Computed values

An In atom (with a share of the trapped electrons; neighbours O at 2.12, 2.12 and 2.20 Å; nearest metal In at 2.79 Å; 2.3 Å from the defect) at an O vacancy holding one H (charge -1; as H on metal; the missing O was bonded to 2 In and 2 Zn; nearest metals Zn at 2.0 Å, Zn at 2.1 Å, In at 2.1 Å, In at 2.3 Å and In at 3.7 Å) in amorphous phase of In-Ga-Zn-O with 5:1:6 cation stoichiometry was studied in HSE06 on r2SCAN geometries (remark: such values missed their lab check, which had only other elements; a learned potential made the glass; metals trap two of the electrons, and in HSE06 such forms are almost never as stable as charge +1; includes a lasting rearrangement of the glass), where its ¹¹⁵In C_Q equals -388 MHz and its asymmetry parameter η of the electric field gradient tensor equals 0.45. Within LAK on r2SCAN geometries, a Zn atom (bonded to 3 O at 1.86 to 1.97 Å) in InGaZnO4 (amorphous, low density, 4.75 g/cm³) (defect-free quenched configuration #1) (remark: such values missed their lab check; a learned potential made the glass) is found to have a ⁶⁷Zn quadrupolar coupling constant C_Q of 50.7 MHz. Within r2SCAN+rVV10 on rescaled rev-vdW-DF2 geometries, P in place of one Si atom 3.1 Å below the Ni-terminated δ-Ni2Si(100) surface (axes b < a < c) (remark: the same calculation in rev-vdW-DF2 missed its lab check on pure metals) is found to have an E_seg (vs. equivalent site 3.5 Å deep, negative when this site is preferred) of -0.08 eV. the reaction C2H6* → C2H5* + H* on Si-terminated TiSi(210) (axes b < c < a) was studied in harmonic transition-state theory on rev-vdW-DF2 (remark: this method missed its lab check on barriers), where its 200 °C forward rate constant, log10(k/s⁻¹) equals 2.1, its 300 °C forward rate constant, log10(k/s⁻¹) equals 3.9, its 400 °C forward rate constant, log10(k/s⁻¹) equals 5.1, its log₁₀(k_−1/s⁻¹), reverse step, per site with θ = 1 for each reacting adsorbate, T = 300 °C equals 8.0 and its log10 of the reactive sticking coefficient at 300 °C equals -8.1.